First-principles data

Q: What does DFT (r2SCAN) give for Ca2BeCrN4 (I-4)?
A: The total magnetic moment per atom is 0.0 μB per atom.

In the lab, Fe3B (tetragonal, I-4) shows a density of 7.3 g/cm³ (theoretical density).
Q: What does DFT (r2SCAN) give for triiron boride (Cmcm)?
A: The ρ is 7.46 g/cm3, the formation energy with respect to competing phases is 15 meV atom⁻¹, the cohesive energy per atom is 5.21 eV per atom and the electronic density of states at the Fermi level N(EF) is 0.37 per eV per atom.

Q: What does hybrid DFT (HSE06) give for Ba3RhH5 (I4/mcm)?
A: The calculated direct band gap is 0.65 eV.

Q: What does DFT (r2SCAN) give for LiFeF3 (Cmc21)?
A: The total magnetic moment per atom is 0.0 μB per atom.